Simulation summary

| Crystal | Space group | Case | Method | Remark | Result | experimental value |
|---|---|---|---|---|---|---|
| Zr2WHfSe8 | - | atomically thin sheet | HSE06 | - | calculated band gap 0.00 eV | - |
| TaP | P-6m2 | - | PET-MAD-S 1.6 (machine-learned potential) | - | volume 15.7 Å³/atom | - |
| HfGeTi2O8 | Pmm2 | - | PBE+D3(BJ) | - | volume 11.3 Å³/atom | - |
| Ga5BN4Sb2 | P3m1 | - | r2SCAN+rVV10 | doubtful: it includes the strain energy of another functional's geometry | formation energy -0.26 eV/atom | - |
| Ga2TiO5 | C2/c | -0.8% uniaxial strain along [010] | optB88-vdW | - | mean electron effective mass 1.17 m_e | - |
| YGaInN3 | P3m1 | - | PBEsol | without LO-TO splitting | highest zone-center phonon frequency 588 cm-1 | - |
| RuNi2Si6 | P-3m1 | - | r2SCAN | - | density of states within about 0.2 eV of the Fermi level 0.251 states/eV per atom | - |
| Hf2TiS3Se3 | - | sheet | SCAN | - | electron affinity 5.40 eV | - |
| InCuO | Aem2 | - | LDA | - | density of states within about 0.4 eV of the Fermi level 0.190 states/eV per atom | - |
| InHgO | Cmme | at 9 GPa | PBEsol | - | lattice constant a 6.720 Å; lattice constant b 9.594 Å; lattice constant c 3.225 Å; density 10.59 g/cm³; mean distance to the nearest neighbour 2.247 Å | - |
| YFeSi2O7 | C2 | - | r2SCAN | - | largest spin moment on one atom 4.200 μB | - |
| cubic BaTiO3 | - | +1% isotropic strain within the (001) plane | PBE | doubtful | hole mass (harmonic mean over directions) 1.203 m_e | - |
| Mo3Se2S4 | - | atomically thin sheet | PBEsol | - | electron affinity 4.18 eV | - |
| ZnSiN2 | P3m1 | -0.8% uniaxial strain along [1-100] | PBE | - | calculated band gap 0.77 eV | - |
| demicheleite-(Cl) (BiSCl) | - | uniaxial [010] strain of -4.5% | PBE+D3(BJ) | - | longest distance from Bi to its first shell of neighbours 2.925 Å; mean transverse strain 1.599 % | - |
| ScGa2AlN4 | Pm | uniaxial [010] strain of +2% | HSE06 | - | calculated smallest direct gap 3.820 eV | - |
| wurtzite ZnSe | P63mc | - | AM05 | - | calculated band gap 1.17 eV | band gap = 2.8 eV (wurtzite, 300 K, direct) |
| open-framework Si (Si24) | - | (001) biaxial strain, ε∥ = -2.25%, ε⊥ = 0 | PET-OMat-S (machine-learned potential) | - | energy relative to the unstrained cell 14.62 meV/atom; mean in-plane stress, positive in tension -4.936 GPa | - |
| Cu2HgSiTe4 | Aem2 | - | PBEsol | - | energy relative to the I-42m order 22.15 meV/atom | - |
| Hf3TiS5Se3 | P3m1 | - | rVV10 | doubtful: the gap is so narrow that the bands may be inverted | mean electron effective mass 1.06 m_e | - |
| Pb2ZrSiO6 | Amm2 | - | MACE-MPA-0 (machine-learned potential) | - | shear modulus (Hill average) 34.96 GPa; Young's modulus (Hill average) 91.64 GPa; Poisson's ratio (Hill average) 0.311; longitudinal speed of sound in a polycrystal 4.148 km/s; transverse speed of sound in a polycrystal 2.174 km/s; elastic Debye temperature 299.4 K | - |
| VMoSe3Te | P3m1 | on the lattice of WMoSe3Te | PBE+D3(BJ) | - | net magnetic moment 0.15 μB/atom | - |
| InC | Fm-3m | - | r2SCAN | - | formation energy 1.34 eV/atom | - |
| Mn3Fe3Sn2 | P4mm | - | PBEsol | - | density of states within about 0.2 eV of the Fermi level 0.706 states/eV per atom; spin polarisation near the Fermi level 14.26 %; largest spin moment on one atom 2.203 μB | - |